First-principles data

Crystal	Space group	System	Functional	Result
Ca6Sn2O7F2	P-3	-	DFT-r2SCAN	density 3.34 g/cm³; cohesive energy 5.21 eV/atom
Bi2HgSe4	R-3m	-	r2SCAN+D4	density 8.04 g/cm³; energy above competing phases 40 meV/atom
trigonal Cr₂WSe₅	P312	-	r2SCAN+rVV10	density 6.68 g/cm³; energy above competing phases 65 meV/atom; cohesive energy 4.36 eV/atom; states at Fermi level 0.20 per eV per atom
cubic Mn₂AuGa	Fm3̄m	-	DFT-r2SCAN	density 9.98 g/cm³; energy above competing phases 73 meV/atom; cohesive energy 3.40 eV/atom; states at Fermi level 0.48 per eV per atom
monoclinic Ba₂La₂NiAs₄	P2₁/m	-	DFT-r2SCAN	density 5.59 g/cm³; energy above competing phases 76 meV/atom; cohesive energy 4.45 eV/atom; states at Fermi level 0.43 per eV per atom
Ti6Ni5Ga	P-1	-	DFT-r2SCAN	density 6.53 g/cm³; energy above competing phases 40 meV/atom; cohesive energy 4.91 eV/atom; states at Fermi level 0.74 per eV per atom
Sr3HfO5	P-1	-	DFT-r2SCAN	density 6.06 g/cm³; energy above competing phases 53 meV/atom; cohesive energy 6.18 eV/atom
monoclinic NbMnAuSnSi	Pm	-	DFT-r2SCAN	density 9.22 g/cm³; energy above competing phases 180 meV/atom; cohesive energy 4.44 eV/atom; states at Fermi level 0.44 per eV per atom
triclinic Bi₂PN	P1	-	r2SCAN+rVV10	density 7.86 g/cm³; energy above competing phases 69 meV/atom; cohesive energy 3.48 eV/atom; states at Fermi level 0.06 per eV per atom
hexagonal Hg₃AsSe₄Br	P6₃mc	-	r2SCAN+rVV10	density 7.22 g/cm³; energy above competing phases -6 meV/atom; cohesive energy 2.25 eV/atom
trigonal Lu₄Zr₂MnCo₉Si₂	P3̄m1	-	DFT-r2SCAN	density 9.67 g/cm³; energy above competing phases 62 meV/atom; cohesive energy 5.00 eV/atom; states at Fermi level 0.52 per eV per atom
rhombohedral Mg₂O(CN₂)	R3̄m	-	r2SCAN+rVV10	density 2.89 g/cm³; energy above competing phases 37 meV/atom; cohesive energy 5.46 eV/atom
orthorhombic Ni₃GeS₅	P2₁2₁2₁	-	r2SCAN+rVV10	density 5.03 g/cm³; energy above competing phases 76 meV/atom; cohesive energy 4.20 eV/atom
KCrSe2	Fd-3m	-	r2SCAN+rVV10	density 4.53 g/cm³; energy above competing phases 82 meV/atom; cohesive energy 3.57 eV/atom
Hf2P3	P63/mmc	no spin	r2SCAN+rVV10	density 7.63 g/cm³; cohesive energy 5.81 eV/atom; states at Fermi level 0.428 per eV per atom
UReO6	P-3	-	DFT-r2SCAN	density 7.51 g/cm³; energy above competing phases 33 meV/atom; cohesive energy 6.23 eV/atom; states at Fermi level 0.12 per eV per atom